We ran r2SCAN meta-GGA on Ga2GeO5 (Pnnm, orthorhombic) and found that its average volume of gallium atoms by Bader partitioning is 7.6 Å^3, its average volume of germanium atoms by Bader partitioning is 7.6 Å^3 and its average volume of oxygen atoms by Bader partitioning is 14.3 Å^3.
When ScTiCo4 (F-43m) is calculated with r2SCAN meta-GGA, the average volume of scandium atoms by Bader partitioning is 10.2 Å^3, the average volume of titanium atoms by Bader partitioning is 11.0 Å^3 and the average volume of cobalt atoms by Bader partitioning is 14.3 Å^3.
We ran r2SCAN meta-GGA on pyrite-type nickel diselenide and found that its average volume of nickel atoms by Bader partitioning is 11.5 Å^3 and its average volume of selenium atoms by Bader partitioning is 21.7 Å^3.
When CaMg3Al8 (P3m1) is calculated with r2SCAN meta-GGA, the average volume of calcium atoms by Bader partitioning is 13.8 Å^3, the average volume of magnesium atoms by Bader partitioning is 7.4 Å^3 and the average volume of aluminum atoms by Bader partitioning is 24.1 Å^3.
We ran r2SCAN meta-GGA on iron niobium sulfide (FeNb3S6) (P6_322, hexagonal) and found that its average volume of iron atoms by Bader partitioning is 10.4 Å^3, its average volume of niobium atoms by Bader partitioning is 13.1 Å^3 and its average volume of sulfur atoms by Bader partitioning is 21.5 Å^3.
When ZrAgRbTe2S (P2_1/m, monoclinic) is calculated with r²SCAN+rVV10, the average volume of rubidium atoms by Bader partitioning is 27.7 Å^3, the average volume of silver atoms by Bader partitioning is 20.8 Å^3, the average volume of zirconium atoms by Bader partitioning is 14.0 Å^3, the average volume of tellurium atoms by Bader partitioning is 40.9 Å^3 and the average volume of sulfur atoms by Bader partitioning is 28.4 Å^3.
We ran r2SCAN meta-GGA on intermetallic Hf2ZrCo (Pnma, orthorhombic) and found that its average volume of hafnium atoms by Bader partitioning is 19.7 Å^3, its average volume of zirconium atoms by Bader partitioning is 17.9 Å^3 and its average volume of cobalt atoms by Bader partitioning is 21.1 Å^3.
We ran r2SCAN meta-GGA on Ga2SrSi2O8 (C2/c, monoclinic) and found that its average volume of strontium atoms by Bader partitioning is 18.2 Å^3, its average volume of gallium atoms by Bader partitioning is 9.0 Å^3, its average volume of silicon atoms by Bader partitioning is 2.8 Å^3 and its average volume of oxygen atoms by Bader partitioning is 17.6 Å^3.